We ran rev-vdW-DF2//r2SCAN+rVV10 on the reaction SiHCl3(g) → SiHCl2* + Cl* (dissociative adsorption; the two halves go to the two atoms of one dimer) at whichever two nearby dimer atoms give the lowest path (bare Si and bare Si) on 2×1-reconstructed clean Si(001) (in-plane supercell area 2.36 nm²) (remark: r2SCAN+rVV10 missed its lab check on barriers; a barrierless path may exist) and found that its activation barrier relative to the adsorbed state is 0.16 eV, its ΔE‡ measured from the infinitely separated reactants is -0.23 eV, its reverse barrier is 2.06 eV and its overall energy barrier (largest rise from any state to a later one) is 0.16 eV.

We ran HSE06 ΔSCF on r2SCAN+rVV10 geometries on an N atom (bonded to 2 C and Si, and to Al of the surface; one of 2 alike) of intact adsorbed SiH2(NEt2)2 on bare α-Al2O3 (0001) substrate (at a coverage of 0.73/nm²) (remark: not checked against measurements; partly dissociated, with a bond stretched by over 18%) and found that its core-level N 1s binding-energy shift (relative to N bonded to 2 C and Si in gaseous SiH2(NEt2)2) is -0.10 eV.